1. Al₃NP₂ (C222): DFT-HSE06 electron effective mass 0.25 m_e